Simulation summary

## W (Im-3m), fully relaxed (123)[-1-11] shear deformation
PBEsol results
Cauchy shear stress at 19.2% shear strain: 18.0 GPa
Cauchy shear stress at 21% shear strain: 17.3 GPa

## Al (Fm-3m), fully relaxed (111)[1-10] shear deformation
r²SCAN results
remark: past the first instability in r2SCAN
Cauchy shear stress at 17.5% shear strain: 4.69 GPa
Cauchy shear stress at 18.6% shear strain: 4.74 GPa
Cauchy shear stress at 21% shear strain: 4.62 GPa
Cauchy shear stress at 24.5% shear strain: 3.89 GPa

## gallium nitride GaN (P63mc), wurtzite-type, pure shear stress on (0001) along [1-100] added to a fixed isotropic tension of 2 GPa, cell otherwise relaxed, stress and strain taken from the prestressed state
r²SCAN results
Cauchy shear stress at 1.4% shear strain: 1.34 GPa
Cauchy shear stress at 3.5% shear strain: 3.36 GPa
Cauchy shear stress at 7% shear strain: 6.63 GPa
Cauchy shear stress at 10.5% shear strain: 9.73 GPa
Cauchy shear stress at 14% shear strain: 12.5 GPa
Cauchy shear stress at 17.5% shear strain: 15.0 GPa

## Mo (Im-3m), fully relaxed (112)[-1-11] shear deformation
PBEsol results
Cauchy shear stress at 19.2% shear strain: 16.2 GPa
Cauchy shear stress at 21% shear strain: 15.5 GPa

## RuAl intermetallic (Pm-3m), fully relaxed (110)[1-11] shear deformation
r²SCAN results
Cauchy shear stress at 1.4% shear strain: 1.44 GPa
Cauchy shear stress at 3.5% shear strain: 3.59 GPa
Cauchy shear stress at 7% shear strain: 7.17 GPa
Cauchy shear stress at 10.5% shear strain: 10.6 GPa
Cauchy shear stress at 14% shear strain: 13.7 GPa
Cauchy shear stress at 17.5% shear strain: 16.3 GPa

## TiSi2 (Fddd), C54 structure, axes b < a < c, in shear on (001) along [110], other stresses relaxed
PBEsol results
Cauchy shear stress at 21% shear strain: 15.8 GPa
Cauchy shear stress at 23.6% shear strain: 16.3 GPa
Cauchy shear stress at 24.5% shear strain: 16.3 GPa
Cauchy shear stress at 25.4% shear strain: 16.1 GPa
Cauchy shear stress at 26.2% shear strain: 15.6 GPa
Cauchy shear stress at 28% shear strain: 13.6 GPa

## zirconium nitride ZrN (Fm-3m), fully relaxed (001)[110] shear deformation
PBEsol results
Cauchy shear stress at 21% shear strain: 25.7 GPa
Cauchy shear stress at 24.5% shear strain: 28.4 GPa
Cauchy shear stress at 28% shear strain: 29.9 GPa
Cauchy shear stress at 31.5% shear strain: 30.1 GPa
Cauchy shear stress at 35% shear strain: 29.2 GPa

## Si (Fd-3m), ordered Te-for-Si substitution (1 per 16 Si sites), Si15Te (F-43m), uncharged cell, pure shear stress on (111) along [11-2], other stresses zero
RPBE results
Cauchy shear stress at 1.4% shear strain: 0.45 GPa
Cauchy shear stress at 3.5% shear strain: 1.03 GPa
Cauchy shear stress at 7% shear strain: 1.71 GPa
Cauchy shear stress at 10.5% shear strain: 2.31 GPa
Cauchy shear stress at 14% shear strain: 2.93 GPa
Cauchy shear stress at 17.5% shear strain: 3.50 GPa